Computed values

We ran DFT-HSE06 on Nb on Zr's site in Zr2SeS3 (C2/m) (site 4i at 0.25 0 0.12) and found that its transition level above valence band (+1/0) is 0.86 eV, its transition level below conduction band (+1/0) is 0.48 eV, its transition level above valence band (0/-1) is 1.23 eV and its transition level below conduction band (0/-1) is 0.12 eV.
We ran r2SCAN with HSE06 band edges on a Gd-for-Zr substitution (Gd$_{Zr}$) in ZrO$_2$ (Pca2$_1$) (remark: 4f levels left out) and found that its transition level above valence band (0/-1) is 0.72 eV and its transition level below conduction band (0/-1) is 4.77 eV.
We ran PBE0 on an oxygen divacancy (V$_{O}$–V$_{O}$) in α-quartz GeO$_2$ (remark: v_O–v_O(+4) may not be converged; v_O–v_O(+2) may not be converged) and found that its transition level above valence band (+4/+2) is 2.67 eV.
We ran DFT-HSE06 on Sn on In's site in Cu2InBSe4 (I-4) and found that its transition level above valence band (+1/0) is 1.15 eV, its transition level below conduction band (+1/0) is 0.57 eV, its transition level above valence band (0/-1) is 1.43 eV and its transition level below conduction band (0/-1) is 0.28 eV.
When a N-for-Ge substitution (N$_{Ge}$) in Al$_6$Ge$_5$ (R$\bar{3}$c) (Wyckoff position 12c at (0, 0, 0.14)) is calculated with DFT-HSE06 (remark: further charges may be stable), the transition level above valence band (+1/0) is 0.44 eV, the transition level below conduction band (+1/0) is 0.39 eV, the transition level above valence band (0/-1) is 0.52 eV, the transition level below conduction band (0/-1) is 0.30 eV, the transition level above valence band (-1/-3) is 0.63 eV and the transition level below conduction band (-1/-3) is 0.20 eV.
When Cl vacancy in Cd2AsCl2 (P21/c) (site 4e at 0.42 0.2 0.92) is calculated with DFT-HSE06, the transition level above valence band (+1/-1) is 1.14 eV and the transition level below conduction band (+1/-1) is 0.77 eV.
We ran r2SCAN with HSE06 band edges on interstitial Cu (Cu$_{i}$) in Cu$_2$O$_3$ (Fdd2) (remark: further charges may be stable) and found that its transition level above valence band (+3/+2) is 0.59 eV.
We ran DFT-HSE06 on an In vacancy (V$_{In}$) in GaInAs$_2$ (I$\bar{4}$2d) and found that its transition level above valence band (+3/+1) is 0.17 eV, its transition level below conduction band (+3/+1) is 0.70 eV, its transition level above valence band (+1/-3) is 0.64 eV and its transition level below conduction band (+1/-3) is 0.22 eV.
We ran r2SCAN with HSE06 band edges on interstitial B (B$_{i}$) in TaCsB$_2$O$_6$ (Pmn2$_1$) (remark: further charges may be stable) and found that its transition level above valence band (+3/+2) is 3.51 eV, its transition level below conduction band (+3/+2) is 1.43 eV, its transition level above valence band (+2/+1) is 3.70 eV and its transition level below conduction band (+2/+1) is 1.24 eV.
When a Bi vacancy (V$_{Bi}$) in BiSe$_2$ (C2/m) is calculated with r2SCAN+rVV10 with HSE06 band edges (remark: further charges may be stable), the transition level above valence band (-1/-3) is 0.69 eV and the transition level below conduction band (-1/-3) is 0.11 eV.
When a Sn vacancy (V$_{Sn}$) in SnGa$_4$Sb$_2$Se (I$\bar{4}$2m) is calculated with DFT-HSE06, the transition level above valence band (-1/-2) is 0.45 eV and the transition level below conduction band (-1/-2) is 0.22 eV.
When a Li-for-Sr substitution (Li$_{Sr}$) in Ca$_3$SrO$_4$ (Pm$\bar{3}$m) is calculated with DD-RSH-CAM (remark: further charges may be stable), the transition level above valence band (+1/0) is 1.66 eV and the transition level below conduction band (+1/0) is 5.10 eV.
When an O vacancy (V$_{O}$) in MgSeO$_4$ (Pnma) (Wyckoff position 4c at (0.12, 0.25, 0.79)) is calculated with r2SCAN with HSE06 band edges (remark: further charges may be stable), the transition level above valence band (+2/+1) is 0.76 eV, the transition level below conduction band (+2/+1) is 4.87 eV, the transition level above valence band (+1/0) is 1.58 eV and the transition level below conduction band (+1/0) is 4.04 eV.
When a P-on-In antisite defect (P$_{In}$) in In$_2$AsP (I$\bar{4}$2d) is calculated with DFT-HSE06, the transition level above valence band (+2/+1) is 0.74 eV, the transition level below conduction band (+2/+1) is 0.17 eV, the transition level above valence band (+1/0) is 0.84 eV and the transition level below conduction band (+1/0) is 0.06 eV.
We ran r2SCAN+rVV10 with HSE06 band edges on a Mg-for-Li substitution (Mg$_{Li}$) in TiTlLi$_3$S$_4$ (P$\bar{4}$3m) (remark: further charges may be stable) and found that its transition level above valence band (0/-1) is 3.27 eV and its transition level below conduction band (0/-1) is 0.33 eV.
We ran DFT-r2SCAN on Si on Al's site next to a vacancy of O in theta-Al2O3 (C2/m) (remark: Si_Al–v_O(+3) is lower with its parts further apart) and found that its transition level above valence band (+3/+1) is 1.61 eV.
When an O-for-Sb substitution (O$_{Sb}$) in AgBaSb (P6$_3$/mmc) is calculated with DFT-HSE06, the transition level above valence band (0/-1) is 0.00 eV and the transition level below conduction band (0/-1) is 0.51 eV.
When an Al vacancy (V$_{Al}$) in SnAlCuSe$_4$ (I$\bar{4}$) is calculated with DFT-HSE06, the transition level above valence band (+1/-1) is 0.48 eV, the transition level below conduction band (+1/-1) is 1.11 eV, the transition level above valence band (-1/-2) is 1.11 eV and the transition level below conduction band (-1/-2) is 0.47 eV.
We ran DFT-HSE06 on interstitial S (S$_{i}$) in tetradymite (Bi$_2$Te$_2$S) (R$\bar{3}$m) and found that its transition level above valence band (+2/0) is 0.11 eV and its transition level below conduction band (+2/0) is 0.68 eV.
We ran DFT-HSE06 on a S vacancy (V$_{S}$) in BiAgS$_2$ (R$\bar{3}$m) (remark: further charges may be stable) and found that its transition level above valence band (+2/0) is 0.61 eV and its transition level below conduction band (+2/0) is 0.49 eV.
We ran DD-RSH-CAM on interstitial Zr (Zr$_{i}$) in ZrPO$_4$F (C2/c) (remark: further charges may be stable) and found that its transition level above valence band (+1/0) is 6.94 eV and its transition level below conduction band (+1/0) is 1.74 eV.
When interstitial As (As$_{i}$) in chalcopyrite Ga$_2$SbAs is calculated with DFT-HSE06, the transition level above valence band (+1/-1) is 0.63 eV and the transition level below conduction band (+1/-1) is 0.43 eV.
As measured, SiC (4H, P63mc) has a defect level below the conduction band of 60 meV (for P, donor, hexagonal site). We ran r2SCAN with HSE06 band edges on a P-for-C substitution (P$_{C}$) in zinc-blende SiC (remark: further charges may be stable) and found that its transition level above valence band (+1/0) is 2.19 eV.
We ran r2SCAN with HSE06 band edges on interstitial N (N$_{i}$) in AlN and found that its transition level above valence band (+3/+2) is 0.11 eV.